Simulation summary

1. clean RuAl(110), C atom (bonded to 2 H, N and C; one of 2 alike) of intact adsorbed HNEt2, adsorbate coverage of 1.00 per nm²: PBEsol ΔSCF on r2SCAN+rVV10 geometries (remark: its lab check passed, but had no case like this; the hole is probably overscreened in this small cell) EB(C 1s) (EF = 0, calibrated to one experimental line) 286.18 eV
2. bare Cu(111) slab, C atom (in C6H6N; bonded to H and 2 C; one of 4 alike) of the adsorbed product of the step aniline → NHPh* + H* (aniline dissociates at a bond to H), adsorbate coverage of 1.14 per nm²: PBEsol ΔSCF on r2SCAN+rVV10 geometries (remark: its lab check passed, but had no case like this; the product may have lower forms) EB(C 1s) (EF = 0, calibrated to one experimental line) 284.19 eV
3. bare AlN(10-10), C atom (in C6H18HfN3; bonded to 3 H and N; C-N 1.46 Å) of the adsorbed product of the step Hf(NMe2)4 → Hf(NMe2)3* + NMe2*, coverage 1.08 per nm²: r2SCAN ΔSCF on r2SCAN+rVV10 geometries (remark: its lab check passed, but had no case like this; the product may have lower forms) C 1s core-level binding energy (CLBE, from the surface's pre-adsorption vacuum level, aligned to one measured peak) 290.33 eV
4. gaseous 1-dimethylamino-2-propanol (Hdmap), C atom (bonded to 2 H, N and C), free molecule: RPBE ΔSCF on r2SCAN+rVV10 geometries C 1s BE (vs. E_vac, one-point calibration to experiment) 291.16 eV, C 1s XPS peak shift in binding energy, referenced to C with 4 bonded H neighbours in CH4 vapour 0.32 eV
5. Ru(0001)-(1×1)-H with H in all fcc hollows, C atom (in C4H9O; bonded to 3 H and C) of reacted butanal (turned into C4H9O (with H from the slab, on Ru)), adsorbate coverage of 0.99 per nm²: RPBE ΔSCF on r2SCAN+rVV10 geometries (remark: its lab check passed, but had no case like this; other products may be lower; the hole is probably overscreened in this small cell) EB(C 1s) (EF = 0, calibrated to one experimental line) 284.90 eV
6. bare (001) surface of C54-TiSi2, C atom (bonded to 2 H and 2 C; one of 2 alike) of intact adsorbed BuSH, adsorbate coverage of 0.64 per nm²: PBEsol ΔSCF on r2SCAN+rVV10 geometries (remark: its lab check passed, but had no case like this; the thin slab distorts; the surface is metastable, as it has a lower form; the hole is probably overscreened in this small cell) EB(C 1s) (EF = 0, calibrated to one experimental line) 285.71 eV
7. Si(100)-(2×1) with two H atoms per dimer, one at each end, C atom (in C7H7O; bonded to 3 C) of reacted benzaldehyde (turned into C7H7O (with H from the slab, on Si)), adsorbate coverage of 0.85 per nm²: r2SCAN ΔSCF on r2SCAN+rVV10 geometries (remark: its lab check passed, but had no case like this; other products may be lower) C 1s core-level binding energy (CLBE, from the surface's pre-adsorption vacuum level, aligned to one measured peak) 289.34 eV
8. (101)-oriented α-cristobalite SiO2 with a single-silanol surface concentration of 4.9 × 10¹⁴ cm⁻², C atom (bonded to H, 2 C and La; one of 12 alike) of intact adsorbed La(iPrCp)3, adsorbate coverage of 0.61 per nm²: PBEsol ΔSCF on r2SCAN+rVV10 geometries (remark: its lab check passed, but had no case like this; less sure, as electrons probably drifted into a level that the hole pulls down) C 1s core-level binding energy (CLBE, from the surface's pre-adsorption vacuum level, aligned to one measured peak) 288.86 eV
9. bare α-Al2O3(0001), C atom (bonded to 3 H and N; C-N 1.47 Å; one of 5 alike) of intact adsorbed ZrCp(NMe2)3, coverage 0.73 per nm²: HSE06 ΔSCF on r2SCAN+rVV10 geometries (remark: its lab check passed, but had no case like this; partly dissociated, with a bond stretched by over 18%; at best metastable, as a reacted form is lower) C 1s core-level binding energy (CLBE, from the surface's pre-adsorption vacuum level, aligned to one measured peak) 290.46 eV
10. gaseous tris(cyclopentadienyl)yttrium (YCp3), C atom (bonded to H, 2 C and Y; one of 15 alike), free molecule: RPBE ΔSCF on r2SCAN+rVV10 geometries (remark: its lab check passed, but lacked some of these elements) C 1s BE (vs. E_vac, one-point calibration to experiment) 289.54 eV, C 1s XPS peak shift in binding energy, referenced to C with 4 bonded H neighbours in CH4 vapour -1.30 eV
11. hydroxylated monoclinic HfO2(-111), with 2.3 terminal OH and 2.3 bridging OH per nm², C atom (in C6H15HfN2; bonded to 3 H and N; one of 2 alike) of the adsorbed product of the step O-Hf(NEtMe)3* → O-Hf(NEtMe)(NMeCHMe)* + HNEtMe (earlier: Hf(NEtMe)4 binds at O-H and loses NEtMe as HNEtMe), coverage 0.76 per nm²: r2SCAN ΔSCF on r2SCAN+rVV10 geometries (remark: its lab check passed, but had no case like this; the product may have lower forms) C 1s core-level binding energy (CLBE, from the surface's pre-adsorption vacuum level, aligned to one measured peak) 290.55 eV
12. Ir(111), with a quarter layer of O in fcc hollows (2×2), C atom (bonded to H, 2 C and Pt, and to Ir of the surface) of intact adsorbed Pt(MeCp)Me3, coverage 0.98 per nm²: RPBE ΔSCF on r2SCAN+rVV10 geometries (remark: its lab check passed, but had no case like this) EB(C 1s) (EF = 0, calibrated to one experimental line) 284.45 eV
13. gaseous N,N'-dimethyl-2,4-pentanediimine (enamine) (Hnacnac), C atom (bonded to N and 2 C; C-N 1.30 Å, C-C 1.43 to 1.51 Å), isolated molecule: RPBE ΔSCF on r2SCAN+rVV10 geometries C 1s BE (vs. E_vac, one-point calibration to experiment) 290.56 eV, C 1s XPS peak shift in binding energy, referenced to C with 4 bonded H neighbours in CH4 vapour -0.28 eV
14. bare NiSi(010), in the setting Pnma, whose b is the shortest axis, C atom (in CH3Cl2Si; bonded to 3 H and Si) of reacted SiMeCl3 (split into CH3Cl2Si (on Ni and Si) and Cl (on Si)), coverage 0.89 per nm²: PBEsol ΔSCF on r2SCAN+rVV10 geometries (remark: its lab check passed, but had no case like this; the thin slab distorts; the surface is metastable, as it has a lower form; other products may be lower) EB(C 1s) (EF = 0, calibrated to one experimental line) 284.31 eV
15. bare amorphous InGaZnO4 substrate, C atom (bonded to O and Co; C-O 1.16 Å, C-Co 1.72 Å) of intact adsorbed dicobalt hexacarbonyl tert-butylacetylene, adsorbate coverage of 0.86 per nm²: PBEsol ΔSCF on r2SCAN+rVV10 geometries (remark: its lab check passed, but had no case like this; one small patch, and a learned potential made the glass; less sure, as electrons probably drifted into a level that the hole pulls down) C 1s core-level binding energy (CLBE, from the surface's pre-adsorption vacuum level, aligned to one measured peak) 293.19 eV
16. gaseous bis(tert-butyl)tellurium (Te(tBu)2), C atom (bonded to 3 C and Te; one of 2 alike), isolated molecule: RPBE ΔSCF on r2SCAN+rVV10 geometries (remark: its lab check passed, but lacked some of these elements) C 1s BE (vs. E_vac, one-point calibration to experiment) 290.44 eV, C 1s XPS peak shift in binding energy, referenced to C with 4 bonded H neighbours in CH4 vapour -0.40 eV